Calculated properties

Crystal, Space group, Case, Functional, Remark, Result
C2H4 on 2×1-reconstructed Si0.5Ge0.5(100) with both atoms of each dimer capped by one H, -, "coverage 0.82 per nm², intact", ωB97M-V//r²SCAN+rVV10, "not checked against measurements; one random arrangement of the alloy; at best metastable, as a reacted form is lower in r2SCAN+rVV10", adsorption energy (negative if bound) -0.20 eV
an O vacancy near the interface of SiO2 on 4H-SiC(1-100), -, "2.6 Å into the amorphous SiO2 from interface 2, at a site bonded to 2 Si", HSE06, one site in one model; this method missed its lab check; includes rebonding, mass-weighted displacement ΔQ between charge states +2 and 0 8.4 amu^½ Å
gaseous RuOCl3, -, name: trichlorooxoruthenium, ωB97M-V//ωB97X-D3(BJ), -, Ru 4d weight in the hole orbital created by vertical ionization 51 %; Cl 3p weight in the hole orbital created by vertical ionization 44 %; O 2p weight in the hole orbital created by vertical ionization 4 %; RMS radius of the orbital vacated by vertical ionization 1.8 Å
NbAs, I41md, "free-standing 0.69 nm thick (100) film, 4 atomic layers, with 2.4 H atoms/nm² adsorbed in an ordered layer on the top face", r2SCAN, not checked against measurements, "energy of adsorption per hydrogen atom from 1/2 H2, negative when bound, neglecting zero-point vibrations -1.32 eV"
"In-Ga-Zn oxide (amorphous, 4:1:1 metal atomic ratio)", -, "O atom (of a hydroxyl; neighbours In at 2.13 Å (which has 5 O), In at 2.25 Å (6 O), In at 2.53 Å (6 O); H at 0.978 Å; 0.98 Å from the defect) at interstitial H (charge +1; as a hydroxyl; nearest metals In at 2.4 Å, In at 2.6 Å, In at 2.7 Å, Zn at 2.7 Å and In at 3.1 Å)", LAK on r²SCAN geometries, such values missed their lab check; a learned potential made the glass, ¹⁷O C_Q -5.41 MHz; quadrupole asymmetry parameter η 0.33
InGaZnO4 (amorphous), -, "Ga atom (bonded to 4 O; 2.85 Å from the defect) at interstitial H (charge -1; as H on metal; nearest metals Ga at 1.6 Å, Zn at 1.8 Å, Ga at 2.9 Å, In at 3.0 Å and Ga at 3.2 Å)", HSE06 on r²SCAN geometries, such values missed their lab check; a learned potential made the glass; usually not the lowest form at this charge, ⁷¹Ga quadrupole coupling constant (C_Q) -14.7 MHz
gas-phase dissociative electron attachment e⁻ + Ga(SiMe3)Cl2 → Ga(SiMe3)Cl⁻ + Cl, -, -, r²SCAN-D4//ωB97X-D3(BJ), not checked against measurements, thermochemical threshold E_th(0 K) 2.72 eV
wurtzite AlN alloyed with Sc at 33.3% of the cation sites, -, "stress-free, one quasi-random Al32Sc16N48 cell", r²SCAN+rVV10, -, stiffened longitudinal acoustic velocity along c 8.83 km s⁻¹
β-Si3N4, P63/m, "B on Si's site next to P on Si's site, charge -1, spin 1/2, about C1 symmetry, nucleus: Si with 4 N at 1.75 to 1.79 Å, 2.52 Å from the atom with the most spin", PBEsol on HSE06 geometries, this charge is never the stable one; the isotropic part lacks core polarization, Si-29 contact hyperfine constant -11.8 MHz; b(²⁹Si) (A∥ = a + 2b) -10.9 MHz
the reaction Ru(PF3)* → Ru* + PF3* on Ru/Si-terminated CsCl-type RuSi(110), -, -, rev-vdW-DF2, this method puts whole depositions too far uphill, reaction energy at infinite separation of the adsorbed species 0.12 eV
Ni adatom on free-standing 1L 1H-TaS2 with one V_Ta point defect, -, at its deepest site, rev-vdW-DF2, -, out-of-plane distance from the centre plane of the sheet 0.24 Å; Ni Bader charge 0.44 e; local magnetic moment on the Ni atom from Hirshfeld partitioning 0.00 μ_B; net spin moment 0 μ_B; distance of closest approach between Ni and S atoms 2.25 Å; distance of closest approach between Ni and Ta atoms 2.92 Å
a 2-atom Mo cluster on bare RuO2(110), -, "lowest form found, unreacted with the surface", RPBE, the same calculation in r2SCAN+rVV10 missed its lab check; a much lower form may have been missed; rests on an intact structure that is metastable against reacting with the surface; the slab's magnetism may be an artefact; a cluster changed between flat and heaped in this method, "energy per atom to break the cluster up completely into isolated adatoms on the surface 0.44 eV; reaction energy for cluster(N) → cluster(N−1) + isolated adatom, all adsorbed 0.89 eV; formation energy per atom with respect to bulk metal 1.46 eV; average binding energy per atom of the supported cluster, free-atom reference (positive = bound) 4.20 eV"
3C-SiC, F-43m, "Ru at the C position (Ru_C), neutral, 1e20 defects/cm³", r²SCAN + T-matrix and Boltzmann transport, this method missed its lab check, average rate of phonon scattering by defects at 2 THz from bond-stiffness changes alone 0.16 ns⁻¹; average rate of phonon scattering by defects at 3 THz from bond-stiffness changes alone 0.87 ns⁻¹; average rate of phonon scattering by defects at 4 THz from bond-stiffness changes alone 3.5 ns⁻¹; average rate of phonon scattering by defects at 6 THz from bond-stiffness changes alone 230 ns⁻¹; average rate of phonon scattering by defects at 8 THz from bond-stiffness changes alone 130 ns⁻¹; average rate of phonon scattering by defects at 12 THz from bond-stiffness changes alone 110 ns⁻¹
CH4 precursor or reactant on an unpassivated monoclinic HfO2(001) surface, -, "coverage 0.95 per nm², intact", r²SCAN+rVV10, "the surface is metastable, as it has a lower form", "slab deformation energy 0.05 eV; adsorbate deformation energy 0.03 eV; interaction energy (E_int) of the distorted fragments, adsorbate and surface -0.37 eV; nonlocal dispersion component of E_ads -0.15 eV; adsorption-induced change in zero-point energy 0.04 eV; highest harmonic wavenumber of the adsorbate 3162 cm-1"
the reaction Ti(CH3NCH2)* → Ti* + CH3NCH2* on Si-terminated TiSi(210) (axes b < c < a), -, -, r²SCAN+rVV10//rev-vdW-DF2, the same calculation in rev-vdW-DF2 missed its lab check, activation energy (E_a) relative to the adsorbed reactant state 1.20 eV
breaking of the Si–C bond in Si(CH2SiH3)2(OH)-CH2SiH3 (model cluster for SiC or SiCO) by aqueous HF, -, "3 further explicit waters, etchant at 1 mol/L, dissociative path", ωB97M-V/SMD//B3LYP-D4, "this method missed its lab check; no saddle was found, so a constrained structure stands in for it", free-energy change from the separated reactants to the third transition state at 25 °C (formation of the Si-F bond and transfer of 3 H) 126.3 kJ mol⁻¹